First-principles data

With DFT (PBEsol), we obtain for the band of the O-H stretch of weakly hydrogen-bonded OH bonded to Si (the lower in wavenumber of 2 such; one mode per cell) at the reacting site before the step Al-O-H* + HfCl4 → Al-O-HfCl3* + HCl (earlier: AlMe3 monomer binds at O-H and loses Me as CH4, then H2O replaces the grafted group's Me with OH, releasing CH4 (twice)) on (101) surface of α-cristobalite SiO2 with 4.9 Q³ silanols/nm² (lateral cell size 1.6 nm²) (remark: not checked against measurements; rough, from few k-points) a sum of the two in-plane components of the infrared intensity per cell of 530 km/mol.
With rev-vdW-DF2, we obtain for the band of the rock of CH3 bonded to C (mixed with the C-C stretch of CH3 bonded to C; rock of CH3 bonded to N; the lower in wavenumber of 2 such; 3 modes per cell) at the reacting site after the step Si-H* + Hf(NEtMe)4 → Si-Hf(NEtMe)3* + HNEtMe on Si(100)-(2×1), with one H on each dimer atom (1.2 nm² cell) (remark: not checked against measurements; the product may have lower forms) an out-of-plane IR intensity per cell of 1.9 km/mol.
With DFT (PBEsol), we obtain for the band of the bend of OH bonded to Ga and W (mixed with the symmetric Ga-O stretch of OH bonded to Ga and W; the 2nd highest in wavenumber of 3 such; one mode per cell) at the reacting site after the step O-WF5* + H2O → O-WF4(OH)* + HF (earlier: WF6 binds at O-H and loses F as HF) on amorphous InGaZnO4 with 6.9 OH per nm² (1.2 nm² cell) (remark: not checked against measurements; one small patch, and a learned potential made the glass; the product may have lower forms) an out-of-plane IR intensity per cell of 4.9 km/mol.